| Formula | System | Theory | Remark | Result |
|---|---|---|---|---|
| thermal ALD of MoSi2 on Mo/Si-terminated tetragonal MoSi2(110) from Mo(N(CH3)2)4, then SiH4, then H2 | doses: 10 Pa for 2 s then 100 Pa for 10 s then 100 Pa for 10 s, with 5 s purges | a mean-field microkinetic model on r²SCAN+rVV10//rev-vdW-DF2 (worse than guessing on published processes) | this model missed its lab check; growth from the precursor alone may be false; the model has no sink for the precursor's carbon, so any that stays limits growth; unlimited, CVD-like growth from an endless supply of gas, with solid C favoured; the precursor alone deposits more if its residues can form a compound | net Mo growth per cycle (400 °C) 34 atoms/nm²; net Si growth per cycle (400 °C) 68 atoms/nm² |
| thermal-mode ALD Mo on Mo(111) (precursor: Mo(CO)6, co-reactant: H2) | doses: 10 Pa for 2 s then 100 Pa for 10 s, with 5 s purges | a mean-field microkinetic model on optB88-vdW//rev-vdW-DF2 (worse than guessing on published processes) | this model missed its lab check; the model has no sink for the precursor's carbon, so any that stays limits growth; saturation is unsure, as dense layers rebuild the surface; unlimited, CVD-like growth from an endless supply of gas, with solid MoO2 favoured; the precursor alone deposits more if its residues can form a compound | net Mo growth per cycle (200 °C) 51 atoms/nm² |